Computed values

Calculations on LaMg12 (I4/mmm) with r2SCAN yield an unscreened plasma energy of the conduction electrons of 4.16 eV, a lowest bare plasma energy over all polarisations of 3.40 eV, a lowest plasmon energy of 10.71 eV, a −ε′/ε″ (633 nm) of 1.3, an absorptance averaged over the solar spectrum in the opaque limit of 23 % and a visible light transmittance of a 10 nm film of 22 %.

Calculations on Mg3Rh4Ge (P4/mmm) with r2SCAN yield an unscreened plasma energy of the conduction electrons of 5.71 eV, a lowest bare plasma energy over all polarisations of 5.50 eV, a lowest plasmon energy of 18.34 eV, a −ε′/ε″ (633 nm) of 0.15, an absorptance averaged over the solar spectrum in the opaque limit of 41 % and a visible light transmittance of a 10 nm film of 27 %.

Calculations on tetragonal Pt4Au5 (No. 139) with r2SCAN yield an unscreened plasma energy of the conduction electrons of 6.15 eV, a lowest bare plasma energy over all polarisations of 5.87 eV, a −ε′/ε″ (633 nm) of 0.55, an absorptance averaged over the solar spectrum in the opaque limit of 31 %, a visible light transmittance of a 10 nm film of 24 % and a width of the hyperbolic frequency range of 0.00 eV.

Calculations on tetragonal NbPt2Cu (No. 123) with r2SCAN yield an unscreened plasma energy of the conduction electrons of 6.15 eV, a lowest bare plasma energy over all polarisations of 5.52 eV, a −ε′/ε″ (633 nm) of 0.34, an absorptance averaged over the solar spectrum in the opaque limit of 35 %, a visible light transmittance of a 10 nm film of 18 % and a width of the hyperbolic frequency range of 0.00 eV.

Calculations on YSc5Ag4 (P4/mmm) with r2SCAN yield an unscreened plasma energy of the conduction electrons of 3.51 eV, a lowest bare plasma energy over all polarisations of 1.45 eV, a lowest plasmon energy of 11.35 eV, a −ε′/ε″ (633 nm) of 0.31, an absorptance averaged over the solar spectrum in the opaque limit of 42 % and a visible light transmittance of a 10 nm film of 42 %.

With r2SCAN, we obtain for Mg2PtIn8 (P4/mmm) an unscreened plasma energy of the conduction electrons of 6.74 eV, a lowest bare plasma energy over all polarisations of 5.78 eV, a lowest plasmon energy of 11.71 eV, a −ε′/ε″ (633 nm) of 1.5, an absorptance averaged over the solar spectrum in the opaque limit of 16 % and a visible light transmittance of a 10 nm film of 14 %.

Calculations on orthorhombic WRu3 (No. 25) with r2SCAN yield an unscreened plasma energy of the conduction electrons of 6.54 eV, a lowest bare plasma energy over all polarisations of 6.02 eV, a lowest plasmon energy of 10.76 eV, a −ε′/ε″ (633 nm) of 0.01, an absorptance averaged over the solar spectrum in the opaque limit of 31 % and a visible light transmittance of a 10 nm film of 10 %.

With r2SCAN, we obtain for hexagonal ZrCuAuAl (No. 187) an unscreened plasma energy of the conduction electrons of 2.99 eV, a lowest bare plasma energy over all polarisations of 2.29 eV, a lowest plasmon energy of 14.20 eV, an absorptance averaged over the solar spectrum in the opaque limit of 49 %, a visible light transmittance of a 10 nm film of 21 % and a width of the hyperbolic frequency range of 0.00 eV.